PBEsol gives Sn3C3Si2 (space group P3m1) a density of states within about 0.2 eV of the Fermi level of 0.216 states/eV per atom.
PBE predicts that Mg4SnSiO8 (space group F-43m) (+3% biaxial strain in the (001) plane, other dimensions held) has an energy relative to the unstrained cell of 17.53 meV/atom and a mean in-plane stress, positive in tension of 8.421 GPa.
PBEsol predicts that zinc-blende SiGe (-0.5% biaxial strain in the (001) plane) has a theoretical band gap of 0.4 eV. Measurements on Si0.5Ge0.5 (alloy, amorphous) find an optical gap of 1.45 eV (film, hydrogenated a-Si,Ge:H, about 50 at.% Ge, glow discharge, Tauc plot).
r2SCAN gives LiBiTiSnO6 (space group R3) (+2.25% uniaxial strain along [11-20], other dimensions held) (remark: doubtful) a hole mass (harmonic mean over directions) of 2.504 m_e.